Simulation summary

crystal & space group & case & measured & functional & remark & result \\
\hline
(001)-oriented Hf$_3$Ni$_7$ surface & P$\bar{1}$ & spin polarisation off & - & r2SCAN & - & specific surface energy 2.28 J/m2 \\
Nd2BC & C2/m & - & - & optB86b-vdW & - & V/N 21.2 Å3/atom \\
(311)-oriented C15 TaV$_2$ surface & - & - & - & r2SCAN & - & specific surface energy 2.85 J/m2 \\
Ca$_4$Ti$_4$O$_{11}$ & P1 & - & - & r2SCAN & - & magnetic moment 0.10 Bohr magnetons per atom \\
Cu$_2$CdSnTeSe$_3$ & Cm & - & - & HSE06 & - & B (HSE06) 53 GPa; G$_{HSE06}$ 22 GPa; Young's modulus calculated with HSE06 58.1 GPa \\
RaCaFe$_4$O$_7$ & Cc & - & - & derived from the RPA on the spins' coupling (on r2SCAN+U's orbitals) & - & RPA stabilization energy of the lowest antiferro- or ferrimagnetic order over FM 141 meV per magnetic atom \\
Ti$_2$Ge$_3$ & Cmce & - & - & r2SCAN & - & ΔE$_f$ -0.41 eV atom⁻¹ \\
BaAg$_2$O$_2$ & I4$_1$/amd & - & - & a learned potential, quasi-harmonic to first order, on a structure that the potential relaxed and DFT didn't & - & MLIP-predicted CLTE at T = 300 K, averaged over the three axes 15.1 10⁻⁶/K; MLIP-predicted mode-averaged Gruneisen parameter at T = 300 K 1.37; constant-volume temperature derivative of pressure at 300 K from a machine-learned force field 2.79 MPa/K; MLIP-predicted coefficient of thermal expansion α$_a$ at 300 K 28.8 10⁻⁶/K; linear thermal expansion coefficient along the b axis at 300 K from a machine-learned potential 28.8 10⁻⁶/K; α$_c$ (300 K, MLIP) -12.3 10⁻⁶/K \\
NbRu$_2$ & P6$_3$/mmc & - & - & r2SCAN & - & magnetic moment 0.00 Bohr magnetons per atom \\
Sc3SiN2 & P63/mmc & - & - & the RPA on the bulk modulus (on r2SCAN's orbitals) & - & random phase approximation (RPA) bulk modulus B 156 GPa \\
Ni6AlSn & P4/mmm & compare: elements & - & RPBE & - & bandgap computed using the RPBE functional 0.00 eV \\
pyrite-type OsS2 & Pa-3 & (110) surface & - & r2SCAN & - & specific surface energy 1.80 J/m2 \\
Rb2HgSnTe4 & I-42m & (211) surface & - & r2SCAN & - & specific surface energy 0.24 J/m2 \\
V$_8$MoCr$_2$ & C2/m & - & - & r2SCAN & - & ΔE$_f$ -0.01 eV atom⁻¹ \\
chalcopyrite CdSiAs2 & I-42d & (110) surface & - & r2SCAN+rVV10 & - & VBM depth below vacuum 5.45 eV \\
RbSc$_5$Te$_8$ & C2/m & - & - & r2SCAN+rVV10 & - & mass density 5.03 g/cc; cohesive energy of the solid 4.46 eV atom⁻¹ \\
Mo2O3 & R-3c & - & - & r2SCAN & - & V/N 10.4 Å3/atom \\
K$_2$NaMnF$_6$ & I4/mmm & - & - & r2SCAN+U & the magnetic order is undecided & magnetic moment 0.40 Bohr magnetons per atom \\
CoRh & P4/mmm & - & - & r2SCAN & - & mass density 10.55 g/cc; E$_{hull}$ (compound itself excluded from the hull) 48 meV/atom; cohesive energy of the solid 5.06 eV atom⁻¹; D(E$_F$) 0.80 per eV per atom \\
ThMo2Si2C & P4/mmm & - & - & r2SCAN & - & V/N 16.0 Å3/atom \\
Ruddlesden–Popper Sr$_3$V$_2$O$_7$ & - & - & - & r2SCAN+U & - & V/N 12.6 Å3/atom \\
Pd$_3$Cu$_5$ & Cmmm & - & - & r2SCAN & - & V/N 12.9 Å3/atom \\
Ti$_3$IrO & Cmcm & - & - & r2SCAN & - & mass density 8.71 g/cc; E$_{hull}$ (compound itself excluded from the hull) 0 meV/atom; cohesive energy of the solid 6.39 eV atom⁻¹; D(E$_F$) 0.66 per eV per atom \\
(21$\bar{3}$0)-oriented HfZr$_5$N$_6$ surface & P6$_3$/mcm & - & - & r2SCAN & - & specific surface energy 2.31 J/m2 \\
(10$\bar{1}$1)-oriented MnGe surface & P6$_3$/mmc & - & - & r2SCAN & - & specific surface energy 1.28 J/m2 \\
CrVS$_3$ & R$\bar{3}$ & - & - & r2SCAN & - & ΔE$_f$ -1.10 eV atom⁻¹ \\
BaLu$_2$O$_4$ & Pnma & - & - & HSE06 & - & theoretical minimum direct band gap 4.69 eV \\
inverse Heusler Fe$_2$NiSi & - & - & - & r2SCAN & - & ΔE$_f$ -0.30 eV atom⁻¹ \\
BaNb$_4$O$_6$ & P4/mmm & - & - & PBEsol+DMFT at 600 K with a fixed double counting, paramagnetic & - & DMFT spectral gap in the paramagnetic state 0.0 eV; DMFT mass enhancement 1.14; DMFT Sommerfeld coefficient C$_{el}$/T per formula unit 8.4 mJ/(mol K²); DMFT local moment μ$_{loc}$ (instantaneous) 1.546 Bohr magnetons; local magnetic moment at long times in dynamical mean-field theory 0.16 Bohr magnetons \\
α-Al2O3 & R-3c & - & bulk modulus = 254 GPa (corundum, adiabatic) & r2SCAN & - & bulk modulus 256 GPa \\
LiWRu$_2$ & Fm$\bar{3}$m & - & - & r2SCAN & - & elastic shear modulus 92 GPa; modulus of elasticity 245 GPa \\
(001)-oriented La$_2$Co$_2$O$_3$Te$_2$ surface & I4/mmm & - & - & r2SCAN & may be polar & specific surface energy 0.84 J/m2 \\